Q: What does harmonic transition-state theory on RPBE//rev-vdW-DF2 give for the reaction HCl* → Cl* + H* on Mo/N-terminated β-Mo2N(001)?
A: The log10(kf/s⁻¹) at 200 °C is 11.7, the log10(kf/s⁻¹) at 300 °C is 11.7, the log10(kf/s⁻¹) at 400 °C is 11.7, the log10 of the reverse rate coefficient in s⁻¹ per surface site at 300 °C, for unit coverages of the reacting species is -3.3 and the log10 of the reactive sticking coefficient at 300 °C is -3.0.

Task: estimate the optB88-vdW//rev-vdW-DF2 result for the surface reaction cyclo[CH(O)CH2CH2CHCHCH2CH2CH](ads) → cod(ads) + O(ads) on Ir(111) (cod: 1,5-cyclooctadiene) (remark: the same calculation in rev-vdW-DF2 missed its lab check).
Answer: intrinsic activation energy of the surface step, from the adsorbed reactant 0.91 eV

Task: estimate the PBE0-D3(BJ) result for the gas-phase reaction CuI → Cu + I.
Answer: interatomic distance from copper to the iodine atom of the leaving ligand in the reactant 2.343 Å, sum of Wiberg-Mayer bond orders to the leaving ligand 0.83, inverse compliance constant of the breaking bond 172 N/m, Σq_Bader over the atoms of the leaving ligand, reactant state -0.39 e and electronic bond dissociation energy without fragment relaxation 296 kJ mol⁻¹

Task: estimate the DFT-HSE06 result for a H_i center in cubic diamond (carbon) (charge 0, spin 1/2, about D3d symmetry, nucleus: C with 4 C at 1.52 to 1.54 Å, 3.68 Å from the atom with the most spin, mean of 6 alike).
Answer: ¹³C hyperfine tensor eigenvalue with the smallest absolute value 7.53 MHz, ¹³C hyperfine tensor eigenvalue with the second-largest absolute value 7.66 MHz, ¹³C hyperfine principal value Azz (largest in magnitude) 10.1 MHz and core-polarization contribution to the ¹³C isotropic hyperfine coupling constant -0.56 MHz

Q: What does PBE0-D3(BJ) give for gaseous Nb(iBu)Cl4?
A: The molecular dipole is 2.76 D, the HOMO level is -7.98 eV, the calculated frontier orbital energy gap is 4.29 eV, the zero-point vibrational energy is 333.0 kJ mol⁻¹, the standard molar entropy at 298 K is 486 J/(mol K) and the harmonic frequency of the strongest IR band is 389 cm^-1.

Task: estimate the B2GP-PLYP-D3(BJ)//ωB97X-D3(BJ) result for the gas-phase dissociative ionization e⁻ + Ga(C5Me5)Me → GaMe + C5Me5⁺ + 2 e⁻ (remark: not checked against measurements).
Answer: thermodynamic threshold energy at 0 K 7.95 eV

Q: What does DD-r2SCAN give for a S_O center in baddeleyite-type hafnium(IV) oxide (oxygen site having 3 hafnium neighbours, mean distance 2.08 Å, excess of spin-up over spin-down worth 0 μB at charge +2 and 1 μB at charge +1) (remark: it has rearranged away from the named sites; a lower electronic state was found; one charge is never the lowest (negative U); such values missed their lab check)?
A: The relaxation energy in charge state +2, from the equilibrium geometry of charge state +1 is 2.46 eV, the mean number of phonons emitted (Huang–Rhys factor) on relaxing in charge state +2 from the charge +1 geometry is 46, the ħΩ (charge +2, +2/+1 configuration coordinate) is 51 meV, the relaxation energy in charge state +1, from the equilibrium geometry of charge state +2 is 2.37 eV, the mean number of phonons emitted (Huang–Rhys factor) on relaxing in charge state +1 from the charge +2 geometry is 81 and the ħΩ (charge +1, +2/+1 configuration coordinate) is 27 meV.

Q: What does DFT-r2SCAN give for a Ga atom (neighbours O at 1.85, 1.88, 1.88 and 1.94 Å; nearest metal Ga at 2.89 Å; 2.43 Å from the defect) at interstitial H (charge 0; as H on metal; nearest metals Zn at 1.8 Å, Ga at 2.4 Å, Ga at 2.6 Å, Ga at 3.1 Å and Ga at 3.3 Å) in amorphous In-Ga-Zn oxide (In:Ga:Zn = 1:3:2) (remark: a learned potential made the glass; this form is never the stable one in HSE06)?
A: The site-projected s spin magnetisation (PAW sphere) is -0.002 electrons, the p-orbital spin population in the atom's PAW sphere is -0.001 electrons and the on-site d spin population (PAW sphere) is 0.003 electrons.

Q: What does transition-state theory on ωB97M-V//r2SCAN+rVV10 with a CCSD(T) cluster correction give for the etch step (*Si)3SiH + HF(g) → (*Si)2SiHF + *SiH (HF breaking the Si-Si back bond) on Si(111) whose top-layer Si atoms each carry one H (in-plane supercell area: 1.15 nm2) (remark: r2SCAN+rVV10 missed its lab check on barriers)?
A: The log10 of the rate in s⁻¹ at which a free site reacts over the barrier with the gas at 1 Torr, 25 °C is -31.2, the log10 of the rate in s⁻¹ at which a free site reacts over the barrier with the gas at 1 Torr, 250 °C is -16.4 and the log10 of the rate in s⁻¹ at which a free site reacts over the barrier with the gas at 1 Torr, 600 °C is -8.4.

Task: estimate the DFT-r2SCAN result for germanium (No. 227) ((110) equi-biaxial tensile straining with free Poisson relaxation perpendicular to the plane) (remark: not checked against measurements).
Answer: theoretical strength σth under biaxial loading (first maximum of true stress vs. strain) 12.3 GPa, nominal equibiaxial strain at the stress maximum 16 % and ideal-strength-to-biaxial-modulus ratio 0.073

Q: What does DFT-r2SCAN give for hcp-Ru STGB (11-21)[1-100] with Cl solute (areal solute density 1/0.84 nm⁻²) (remark: this method missed its lab check)?
A: The min E_seg vs. substitutional solute in bulk Ru (E_seg < 0: segregation favored) is -1.13 eV.

Q: What does harmonic transition-state theory on optB88-vdW//rev-vdW-DF2 give for the elementary step IrF6* + AlCl3* → IrF5* + AlCl3F* on Al/Ir-terminated IrAl(110) (remark: the same calculation in rev-vdW-DF2 missed its lab check on barriers; only an estimate, as no saddle converged)?
A: The log10 of the reverse rate coefficient in s⁻¹ per surface site at 300 °C, for unit coverages of the reacting species is -14.7.

Task: estimate the DD-r2SCAN result for an As_In center in ZB indium monophosphide (most stable geometry for each charge state).
Answer: defect relaxation volume for q = 0 0.7 Å3, formation energy sensitivity to equibiaxial tensile strain in the (001) plane for the defect with charge 0, ∂E_form/∂ε -3 meV/% and strain coefficient of the formation energy for uniaxial stress along [110], tension positive, charge state q = 0 -1 meV/%

Task: estimate the DD-RSH-CAM result for a H_i center in zincblende indium monoantimonide (remark: this method missed its lab check).
Answer: maximum stable charge state 1 e and q_min (lowest stable charge state) 0.00 e

Task: estimate the transition-state theory on r2SCAN+rVV10 result for HfCl4 adsorbed on a full inhibitor layer of acetic acid (bound by AcOH → C2H3O2* + H*; 3.2 per nm²), less one molecule per cell, on bare C54-TiSi2(001) (1.57 nm² cell, gas at 10 Pa) (remark: not checked against measurements; the slab has a lower form; with estimated vibrations).
Answer: log10 of the equilibrium fractional coverage by the intact molecule at 250 °C, ignoring reactions 0.0

Q: What does ωB97M-V//ωB97X-D3(BJ) give for gaseous CHBr2⁻ (anion of: dibromomethyl radical)?
A: The ground-state 2S + 1 value is 1.